| Crystal | Symmetry | Case | Method | Remark | Result |
|---|---|---|---|---|---|
| 6H-SiC | - | +3% isotropic strain within the (11-20) plane | DFT (r2SCAN) | - | elastic strain energy 31.96 meV atom⁻¹; ⟨σ∥⟩ (tension positive) 15.77 GPa |
| cubic BAs | F-43m | +3.6% shear strain between [110] and [001] | DFT-PBEsol | - | elastic strain energy 8.203 meV atom⁻¹; shear stress component 5.353 GPa |
| Sr2TaNbF14 | Pm | +0.75% biaxial strain in the (001) plane | PET-OMAD-S+D3(BJ) (machine-learned potential) | - | elastic strain energy 0.454 meV atom⁻¹; ⟨σ∥⟩ (tension positive) 0.735 GPa |
| InGa2N3 | Imm2 | -1% isotropic strain within the (100) plane | GFN1-xTB (tight binding) | - | elastic strain energy 1.582 meV atom⁻¹; ⟨σ∥⟩ (tension positive) -1.808 GPa |
| α-Si3N4 | P31c | +1.5% isotropic strain within the (11-20) plane | DFT (r2SCAN) | - | elastic strain energy 7.146 meV atom⁻¹; ⟨σ∥⟩ (tension positive) 7.227 GPa |
| Ta2O5 | Pmmn | -1.6% isotropic strain within the (100) plane | PET-OMAD-S (machine-learned potential) | doubtful | elastic strain energy 10.77 meV atom⁻¹; ⟨σ∥⟩ (tension positive) -7.941 GPa |
| Li2CaMgBr4Cl2 | P1 | -1% uniaxial strain along [010] | DFT-PBEsol | - | elastic strain energy 0.254 meV atom⁻¹; axial stress under uniaxial loading (tensile positive) -0.340 GPa |
| TlTeS | P1 | +0.75% isotropic strain within the (001) plane | rev-vdW-DF2 | - | elastic strain energy 0.274 meV atom⁻¹; ⟨σ∥⟩ (tension positive) 0.154 GPa |
| Ba4Ge3O10 | I4/mmm | uniaxial [110] strain of -0.75% | rigid-ion Morse (force field) | - | elastic strain energy 0.512 meV atom⁻¹; axial stress under uniaxial loading (tensile positive) -1.702 GPa |
| Li2Ta2SeS3 | P3m1 | uniaxial [1-100] strain of -0.75% | DFT (r2SCAN) | - | elastic strain energy 0.541 meV atom⁻¹; axial stress under uniaxial loading (tensile positive) -1.437 GPa |
| Mg2Si | Fm-3m | +2% biaxial strain in the (111) plane | N12 | - | elastic strain energy 7.192 meV atom⁻¹; ⟨σ∥⟩ (tension positive) 2.801 GPa |
| CaS3 | Aea2 | ε_biax = -2.25% in the (001) plane, all other strains zero | DFT (r2SCAN) | - | elastic strain energy 7.296 meV atom⁻¹; ⟨σ∥⟩ (tension positive) -2.450 GPa |
| MnP-type NiSi | Pnma | +2% biaxial strain in the (100) plane, other dimensions held | DFT-PBEsol | - | elastic strain energy 11.66 meV atom⁻¹; ⟨σ∥⟩ (tension positive) 7.421 GPa |
| LuCuO2 | P63/mmc | ε_biax = -1.5% in the (10-10) plane, all other strains zero | MS0 | - | elastic strain energy 10.53 meV atom⁻¹; ⟨σ∥⟩ (tension positive) -5.663 GPa |
| Cs2PbBr4 | C2/m | +1% isotropic strain within the (010) plane | r2SCAN+rVV10 | - | elastic strain energy 0.700 meV atom⁻¹; ⟨σ∥⟩ (tension positive) 0.290 GPa |
| rock salt HfN | Fm-3m | shear strain of +3.6% between the [110] and [001] directions | PET-OMAD-S (machine-learned potential) | - | elastic strain energy 5.486 meV atom⁻¹; shear stress component 4.095 GPa |